Computed values

* GaN(0001):OH/H2O (3:1 over the surface Ga atoms), reaction O-H* + Si2Cl6 → O-Si(SiCl3)Cl2* + HCl (first ligand exchange; SiCl3 = trichlorosilyl), 1.05 nm² supercell: r2SCAN+rVV10 (remark: the polar slab has an unscreened field) d(H–Cl) at the TS (bond formed) 3.23 Å, d(Si–O) at the TS (bond formed) 2.26 Å, TS bond length of the O–H bond that is cleaved 0.97 Å, TS bond length of the Si–Cl bond that is cleaved 2.08 Å, νi(TS), lower bound 73 1/cm